{"formula": "Mg3CoRh2Sn3", "sg": "P-62m, hexagonal", "xc": "r²SCAN", "avg. Bader vol. (Mg) [Å³]": 5.8, "avg. Bader vol. (Co) [Å³]": 16.8, "avg. Bader vol. (Rh) [Å³]": 26.4, "avg. Bader vol. (Sn) [Å³]": 23.3}
{"formula": "CeSi3N5", "sg": "P212121, orthorhombic", "xc": "r²SCAN", "avg. Bader vol. (Ce) [Å³]": 18.8, "avg. Bader vol. (Si) [Å³]": 3.1, "avg. Bader vol. (N) [Å³]": 15.5}